First-principles data

When a sheet of VOBr (vanadium(III) oxybromide) (under an in-plane biaxial strain of +0.75%) is calculated with MACE-MPA-0 (machine-learned potential), the E_strained − E_unstrained is 1.107 meV atom⁻¹ and the mean normal membrane stress (tension positive) is 1.046 N/m.
We ran rVV10 on SnSiTe (P4/nmm) (ε_biax = +2.4% in the (001) plane) and found that its calculated band gap E_g is 0.00 eV.
We ran PBE on GaAlN2 (P3m1) (-2.4% biaxial strain in the (10-10) plane) and found that its E_strained − E_unstrained is 15.79 meV atom⁻¹ and its mean in-plane stress σ_∥ (positive = tensile) is -9.588 GPa.
When Au3AlGa2S3Se3 (Cm) is calculated with rVV10, the average volume per atom is 23.3 Å³/atom.
We ran PET-OMAD-S (machine-learned potential) on Li4Tl3GaSe8 (R3m) and found that its Hill-averaged shear modulus G_H is 10.79 GPa, its VRH Young's modulus is 28.89 GPa, its C11 is 54.08 GPa, its C12 is 28.74 GPa, its C13 is 16.42 GPa and its C33 is 43.21 GPa.
When HfZr2Cr (Pmmm) (ε_biax = -3% in the (010) plane) is calculated with PBEsol, the magnetic moment per atom is 0.47 Bohr magnetons per atom.
We ran PBE on Ba2ZrNbO6 (P4/mmm) and found that its N(E) within ~0.2 eV of E_F is 0.216 states/eV per atom.
When Sr2Ag5Zn5 (P6mm) (ε_biax = +0.5% in the (0001) plane) is calculated with PET-OMat-S (machine-learned potential), the average volume per atom is 20.9 Å³/atom.
When InGaAl2O6 (Cm) (uniaxially strained by +0.5% along [001]) is calculated with PET-OMat-S (machine-learned potential) (remark: doubtful: it relaxed to a cell whose proportions differ from the given one's by over 8%), the average volume per atom is 11.0 Å³/atom.
We ran PBE on Al4AsP3 (P-43m) and found that its static ε_r is 10.7.
We ran PBE on α-MoSi2 (I4/mmm) (+1.6% uniaxial strain along [110], other dimensions held) and found that its avg. NN distance r_NN is 2.602 Å, its distance from silicon to the closest atom in its first coordination shell is 2.594 Å and its longest center-to-vertex distance in the Si coordination polyhedron is 2.673 Å.
We ran LDA on orthorhombic barium titanate (ε_biax = +1.5% in the (010) plane) (remark: doubtful) and found that its hole effective mass (harmonic mean over directions) is 1.176 mₑ.